First-principles data

Compound  Space group  Case  Functional  Remark  Result
BaAu2VSe4 (barium gold vanadium selenide)  I222  (001) facet, t_film = 8.3 Å  r2SCAN  -  surface energy per unit area 0.26 J/m2
HfWTi2O8 (hafnium tungsten titanium oxide)  C2/m  neutral antisite tungsten on the titanium sublattice, 36-atom cell, chemical potentials of the pure elements  PBEsol  doubtful: it relaxed to a cell whose proportions differ from the given one's by over 8%  E_f 4.15 eV
SrCaNI(11-20)  R-3m  t_film = 5.8 Å  HISS  doubtful: it includes the strain energy of another functional's geometry  surface energy per unit area 0.66 J/m2
TiSnS3Se  Pm  2D sheet, thickness 1 layer  rVV10  -  energy of cleavage 0.37 J/m2
Cd3Zn3STe5  P1  -  HSE06  -  theoretical largest spacing between adjacent energy levels near the Fermi level 1.522 eV; theoretical energy gap between occupied and unoccupied states 1.522 eV
ordered SnS1.5Te0.5  Pmc2_1  2D sheet, thickness 1 layer  r2SCAN+D3(BJ)  -  mean nearest-neighbour (NN) spacing 2.625 Å; thickness excluding van der Waals radii 3.298 Å; unit-cell parameter a 3.789 Å; cell length b 6.494 Å
Be3HgZn2Te6  Cm  -  HSE06  -  theoretical electronic band gap 1.55 eV
In3GaSe3S  -  neutral Se vacancy (site 3 of 3) in a sheet, 32-atom cell  TM  -  theoretical largest spacing between adjacent energy levels near the Fermi level 1.307 eV; theoretical energy gap between occupied and unoccupied states 1.307 eV
La2Ta2O5Se2(101)  I4/mmm  t_film = 8.0 Å  HSE06  -  IP 5.24 eV
YZn12  C2/m  Ga substituting for Zn (site 3 of 3), 1 in 24  r2SCAN  -  unit-cell parameter a 10.14 Å; cell length b 8.753 Å; unit-cell parameter c 5.165 Å; average bond length at the dopant site (10 nearest neighbors) 2.721 Å; atomic volume change ΔΩ/Ω_0 0.667 %
ZnNi2Se4 (zinc nickel selenide)  I4_1/amd  neutral zinc self-interstitial, simulation box of 28 atoms  vdW-DF3-opt2  doubtful: a label or description may not fit the structure that was computed  density of electronic states g(E) within roughly 0.4 eV on either side of the Fermi level 0.619 states/eV per atom
CoPt2 intermetallic  I4/mmm  (100) facet, t_film = 4.0 Å  vdW-DF-cx  -  workfunction 4.65 eV
Mn5FeCo4 intermetallic  P4/mmm  (110) facet, t_film = 5.9 Å  PBEsol  doubtful  density of electronic states g(E) within roughly 0.2 eV on either side of the Fermi level 1.136 states/eV per atom; electron spin polarization in an energy window around E_F 25.59 %; largest single-site spin moment (m_max) 3.165 Bohr magnetons
W3PN2  R32  -  HSE06  -  density of electronic states g(E) within roughly 0.4 eV on either side of the Fermi level 0.443 states/eV per atom
ZrPd2Ag  P4/mmm  (110) surface, 4.8 Å film  PBEsol  -  density of electronic states g(E) within roughly 0.2 eV on either side of the Fermi level 0.396 states/eV per atom
MgHfNiZn  F-43m  Cd substituting for Mg, 1 in 8  SevenNet-l3i5 (machine-learned potential)  -  ΔE_sub 0.18 eV